Calculated properties

Task: estimate the r2SCAN ΔSCF on r2SCAN+rVV10 geometries result for a surface C atom (bonded to 3 H, and to C of the adsorbate; 0.1 Å above the adsorbate-free surface's top heavy atom) beside reacted CF3COOH (turned into C3H4F3O2 (with CH3 from the slab, on Si)) on amorphous SiO2 surface with OSiMe3 and OH densities of 2.1 and 2.1 nm⁻², respectively (coverage 0.69 per nm²) (remark: its lab check passed, but had no case like this; one small patch, and a learned potential made the glass; the surface is metastable, as it has a lower form; other products may be lower).
Answer: C 1s binding energy (referenced to the vacuum level of the adsorbate-free surface, calibrated to one measured line) 289.93 eV

Task: estimate the r2SCAN ΔSCF on r2SCAN+rVV10 geometries result for a C atom (in C4H9O; bonded to O and 3 C) of reacted tBuOH (split into C4H9O (on Zr) and H (on O)) on bare m-ZrO2(-111) surface (coverage 0.75 per nm²) (remark: its lab check passed, but had no case like this; other products may be lower).
Answer: C 1s binding energy (referenced to the vacuum level of the adsorbate-free surface, calibrated to one measured line) 291.33 eV